Q: What does DFT-r2SCAN give for FeAuZn (P4/nmm)?
A: The enthalpy of formation is -0.07 eV atom⁻¹.

Q: What does DFT-r2SCAN give for tetragonal MnFe4SiB2 (I4/mcm, tetragonal)?
A: The unscreened Drude plasma energy is 3.56 eV, the localised surface plasmon Q factor (−ε1/ε2) for 633 nm light is 0.08, the opaque-surface solar absorptance α_sol is 42 %, the daylight transmission at 10 nm thickness is 24 % and the mean imaginary part of the interband dielectric function from 800 to 2500 nm is 37.

Task: estimate the r²SCAN+rVV10 shifted to the HSE06 gap result for alpha-MgCl2 (R-3m, rhombohedral).
Answer: ordinary index no at 589 nm (E ⊥ c) 1.74 and refractive index at 589 nm for light polarized along c 1.71
When it is measured, the refractive index is 1.675 (chloromagnesite, at 589 nm, in the basal plane) and the refractive index is 1.59 (chloromagnesite, at 589 nm, along c).

Q: What does DFT-r2SCAN give for wurtzstannite Cu2MnGeS4?
A: The absolute value of eQV_zz/h at the manganese nucleus is 11.8 MHz, the highest NQR transition frequency for Mn is 3.54 MHz, the main component Vzz of the EFG tensor at Ge is 0.44 ×10²¹ V/m², the quadrupole asymmetry parameter for germanium is 0.55, the absolute value of eQV_zz/h at the germanium nucleus is 2.08 MHz and the highest NQR transition frequency for Ge is 0.338 MHz.

Q: What does DFT-r2SCAN give for triclinic Na2CeCuF8 (P-1, triclinic)?
A: The local magnetic moment on Cu is 0.75 μ_B.

Task: estimate the r²SCAN+U result for rhombohedral LiCr2AsO6 (R3, rhombohedral).
Answer: mean Bader basin volume V_Bader of Li 2.9 Å^3, mean Bader basin volume V_Bader of Cr 7.8 Å^3, mean Bader basin volume V_Bader of As 6.0 Å^3 and mean Bader basin volume V_Bader of O 11.8 Å^3

Q: What does r²SCAN+rVV10 give for NaCl-type ErSb?
A: The imaginary part of the interband dielectric function at 3 eV is 11 and the imaginary part of the interband dielectric function at 5 eV is 13.

Q: What does DFT-r2SCAN give for monoclinic Li2CuPa2S6 (C2/m, monoclinic)?
A: The energy above the hull (EAH) is 82 meV atom⁻¹, the E_coh is 4.92 eV atom⁻¹, the density ρ is 4.98 g/cm^3 and the formation enthalpy with spin-orbit coupling is -1.514 eV atom⁻¹.